Calculated properties

melt-quenched amorphous (La2O3)0.361(ZrO2)0.544(GeO2)0.095; r²SCAN+rVV10 (remark: a learned potential made the glass; this method failed its lab check; its conductivities tend to be low); Allen–Feldman thermal conductivity κAF at T = 600 K: 0.869 W m-1 K-1
melt-quenched amorphous Hf0.46Al0.26La0.15Zr0.13O1.013N0.522; r²SCAN+rVV10 (remark: a learned potential made the glass; this method failed its lab check; its conductivities tend to be low); Allen–Feldman thermal conductivity κAF at T = 600 K: 0.891 W m-1 K-1
melt-quenched amorphous (SiO2)0.446(HfO2)0.411(Al2O3)0.143; r²SCAN+rVV10 (remark: a learned potential made the glass; this method failed its lab check; its conductivities tend to be low); Allen–Feldman thermal conductivity κAF at T = 600 K: 0.826 W m-1 K-1
melt-quenched amorphous 80TeO2·20WO3; r²SCAN+rVV10 (remark: a learned potential made the glass; this method failed its lab check; its conductivities tend to be low); Allen–Feldman thermal conductivity κAF at T = 100 K: 0.290 W m-1 K-1; Allen–Feldman thermal conductivity κAF at T = 150 K: 0.370 W m-1 K-1; Allen–Feldman thermal conductivity κAF at T = 200 K: 0.427 W m-1 K-1; Allen–Feldman thermal conductivity κAF at T = 250 K: 0.470 W m-1 K-1; Allen–Feldman thermal conductivity κAF at T = 400 K: 0.543 W m-1 K-1; Allen–Feldman thermal conductivity κAF at T = 500 K: 0.568 W m-1 K-1
melt-quenched amorphous Ge20Te32Se48 (at.%); r²SCAN+rVV10 (remark: a learned potential made the glass; this method failed its lab check; its conductivities tend to be low); Allen–Feldman thermal conductivity κAF at T = 600 K: 0.128 W m-1 K-1
amorphous Sb39Se61; r²SCAN+rVV10 (remark: a learned potential made the glass; this method failed its lab check; its conductivities tend to be low); Allen–Feldman thermal conductivity κAF at T = 600 K: 0.181 W m-1 K-1
melt-quenched amorphous (ZrO2)0.33(SiO2)0.31(TiO2)0.19(HfO2)0.17; r²SCAN+rVV10 (remark: a learned potential made the glass; this method failed its lab check; its conductivities tend to be low); Allen–Feldman thermal conductivity κAF at T = 600 K: 0.989 W m-1 K-1
melt-quenched amorphous (SiO2)0.663(SrO)0.301(Al2O3)0.036; r²SCAN+rVV10 (remark: a learned potential made the glass; this method failed its lab check; its conductivities tend to be low); Allen–Feldman thermal conductivity κAF at T = 600 K: 0.837 W m-1 K-1
amorphous Si55La25Ti20 oxide; r²SCAN+rVV10 (remark: a learned potential made the glass; this method failed its lab check; its conductivities tend to be low); Allen–Feldman thermal conductivity κAF at T = 600 K: 0.831 W m-1 K-1
melt-quenched amorphous (ZrO2)0.573(SiO2)0.385(La2O3)0.042; r²SCAN+rVV10 (remark: a learned potential made the glass; this method failed its lab check; its conductivities tend to be low); Allen–Feldman thermal conductivity κAF at T = 100 K: 0.417 W m-1 K-1; Allen–Feldman thermal conductivity κAF at T = 150 K: 0.576 W m-1 K-1; Allen–Feldman thermal conductivity κAF at T = 200 K: 0.689 W m-1 K-1; Allen–Feldman thermal conductivity κAF at T = 250 K: 0.770 W m-1 K-1; Allen–Feldman thermal conductivity κAF at T = 400 K: 0.903 W m-1 K-1; Allen–Feldman thermal conductivity κAF at T = 500 K: 0.948 W m-1 K-1
melt-quenched amorphous Sb39Te61 (at.%); r²SCAN+rVV10 (remark: a learned potential made the glass; this method failed its lab check; its conductivities tend to be low); Allen–Feldman thermal conductivity κAF at T = 100 K: 0.151 W m-1 K-1; Allen–Feldman thermal conductivity κAF at T = 150 K: 0.157 W m-1 K-1; Allen–Feldman thermal conductivity κAF at T = 200 K: 0.160 W m-1 K-1; Allen–Feldman thermal conductivity κAF at T = 250 K: 0.161 W m-1 K-1; Allen–Feldman thermal conductivity κAF at T = 400 K: 0.162 W m-1 K-1; Allen–Feldman thermal conductivity κAF at T = 500 K: 0.162 W m-1 K-1
melt-quenched amorphous (ZrO2)0.57(HfO2)0.218(BaO)0.176(Sc2O3)0.036; r²SCAN+rVV10 (remark: a learned potential made the glass; this method failed its lab check; its conductivities tend to be low); Allen–Feldman thermal conductivity κAF at T = 100 K: 0.385 W m-1 K-1; Allen–Feldman thermal conductivity κAF at T = 150 K: 0.534 W m-1 K-1; Allen–Feldman thermal conductivity κAF at T = 200 K: 0.642 W m-1 K-1; Allen–Feldman thermal conductivity κAF at T = 250 K: 0.718 W m-1 K-1; Allen–Feldman thermal conductivity κAF at T = 400 K: 0.837 W m-1 K-1; Allen–Feldman thermal conductivity κAF at T = 500 K: 0.872 W m-1 K-1
melt-quenched amorphous (La2O3)0.562(SrO)0.438; r²SCAN+rVV10 (remark: a learned potential made the glass; this method failed its lab check; its conductivities tend to be low); Allen–Feldman thermal conductivity κAF at T = 100 K: 0.443 W m-1 K-1; Allen–Feldman thermal conductivity κAF at T = 150 K: 0.560 W m-1 K-1; Allen–Feldman thermal conductivity κAF at T = 200 K: 0.629 W m-1 K-1; Allen–Feldman thermal conductivity κAF at T = 250 K: 0.671 W m-1 K-1; Allen–Feldman thermal conductivity κAF at T = 400 K: 0.728 W m-1 K-1; Allen–Feldman thermal conductivity κAF at T = 500 K: 0.743 W m-1 K-1
melt-quenched amorphous Te60Sb40; r²SCAN+rVV10 (remark: a learned potential made the glass; this method failed its lab check; its conductivities tend to be low); Allen–Feldman thermal conductivity κAF at T = 100 K: 0.152 W m-1 K-1; Allen–Feldman thermal conductivity κAF at T = 150 K: 0.159 W m-1 K-1; Allen–Feldman thermal conductivity κAF at T = 200 K: 0.162 W m-1 K-1; Allen–Feldman thermal conductivity κAF at T = 250 K: 0.163 W m-1 K-1; Allen–Feldman thermal conductivity κAF at T = 400 K: 0.164 W m-1 K-1; Allen–Feldman thermal conductivity κAF at T = 500 K: 0.165 W m-1 K-1
melt-quenched amorphous Si0.59Al0.3Zr0.11O1.044N0.538; r²SCAN+rVV10 (remark: a learned potential made the glass; this method failed its lab check; its conductivities tend to be low); Allen–Feldman thermal conductivity κAF at T = 600 K: 1.31 W m-1 K-1
melt-quenched amorphous (HfO2)0.802(Sc2O3)0.198; r²SCAN+rVV10 (remark: a learned potential made the glass; this method failed its lab check; its conductivities tend to be low); Allen–Feldman thermal conductivity κAF at T = 600 K: 1.03 W m-1 K-1
amorphous Sb37Ge23Te40; r²SCAN+rVV10 (remark: a learned potential made the glass; this method failed its lab check; its conductivities tend to be low); Allen–Feldman thermal conductivity κAF at T = 100 K: 0.151 W m-1 K-1; Allen–Feldman thermal conductivity κAF at T = 150 K: 0.157 W m-1 K-1; Allen–Feldman thermal conductivity κAF at T = 200 K: 0.159 W m-1 K-1; Allen–Feldman thermal conductivity κAF at T = 250 K: 0.160 W m-1 K-1; Allen–Feldman thermal conductivity κAF at T = 400 K: 0.162 W m-1 K-1; Allen–Feldman thermal conductivity κAF at T = 500 K: 0.162 W m-1 K-1
melt-quenched amorphous (In2O3)0.42(Ga2O3)0.261(WO3)0.319; r²SCAN+rVV10 (remark: a learned potential made the glass; this method failed its lab check; its conductivities tend to be low); Allen–Feldman thermal conductivity κAF at T = 600 K: 0.753 W m-1 K-1
amorphous Si58Al33Sr9 oxynitride with 50% N; r²SCAN+rVV10 (remark: a learned potential made the glass; this method failed its lab check; its conductivities tend to be low); Allen–Feldman thermal conductivity κAF at T = 600 K: 1.35 W m-1 K-1
melt-quenched amorphous Si0.62Mg0.38O0.572N0.699; r²SCAN+rVV10 (remark: a learned potential made the glass; this method failed its lab check; its conductivities tend to be low); Allen–Feldman thermal conductivity κAF at T = 600 K: 1.51 W m-1 K-1
melt-quenched amorphous Hf0.54Sc0.46O0.708N0.708; r²SCAN+rVV10 (remark: a learned potential made the glass; this method failed its lab check; its conductivities tend to be low); Allen–Feldman thermal conductivity κAF at T = 100 K: 0.396 W m-1 K-1; Allen–Feldman thermal conductivity κAF at T = 150 K: 0.557 W m-1 K-1; Allen–Feldman thermal conductivity κAF at T = 200 K: 0.680 W m-1 K-1; Allen–Feldman thermal conductivity κAF at T = 250 K: 0.769 W m-1 K-1; Allen–Feldman thermal conductivity κAF at T = 400 K: 0.911 W m-1 K-1; Allen–Feldman thermal conductivity κAF at T = 500 K: 0.955 W m-1 K-1
melt-quenched amorphous (HfO2)0.571(SiO2)0.254(La2O3)0.058(TiO2)0.116; r²SCAN+rVV10 (remark: a learned potential made the glass; this method failed its lab check; its conductivities tend to be low); Allen–Feldman thermal conductivity κAF at T = 100 K: 0.340 W m-1 K-1; Allen–Feldman thermal conductivity κAF at T = 150 K: 0.460 W m-1 K-1; Allen–Feldman thermal conductivity κAF at T = 200 K: 0.551 W m-1 K-1; Allen–Feldman thermal conductivity κAF at T = 250 K: 0.618 W m-1 K-1; Allen–Feldman thermal conductivity κAF at T = 400 K: 0.732 W m-1 K-1; Allen–Feldman thermal conductivity κAF at T = 500 K: 0.769 W m-1 K-1
melt-quenched amorphous (ZnO)0.427(Al2O3)0.167(In2O3)0.167(ZrO2)0.24; r²SCAN+rVV10 (remark: a learned potential made the glass; this method failed its lab check; its conductivities tend to be low); Allen–Feldman thermal conductivity κAF at T = 100 K: 0.425 W m-1 K-1; Allen–Feldman thermal conductivity κAF at T = 150 K: 0.578 W m-1 K-1; Allen–Feldman thermal conductivity κAF at T = 200 K: 0.687 W m-1 K-1; Allen–Feldman thermal conductivity κAF at T = 250 K: 0.763 W m-1 K-1; Allen–Feldman thermal conductivity κAF at T = 400 K: 0.885 W m-1 K-1; Allen–Feldman thermal conductivity κAF at T = 500 K: 0.922 W m-1 K-1
amorphous Si62C38 at 2.555 g/cm³; r²SCAN+rVV10 (remark: a learned potential made the glass; this method failed its lab check; its conductivities tend to be low); Allen–Feldman thermal conductivity κAF at T = 100 K: 0.436 W m-1 K-1; Allen–Feldman thermal conductivity κAF at T = 150 K: 0.656 W m-1 K-1; Allen–Feldman thermal conductivity κAF at T = 200 K: 0.801 W m-1 K-1; Allen–Feldman thermal conductivity κAF at T = 250 K: 0.895 W m-1 K-1; Allen–Feldman thermal conductivity κAF at T = 400 K: 1.03 W m-1 K-1; Allen–Feldman thermal conductivity κAF at T = 500 K: 1.07 W m-1 K-1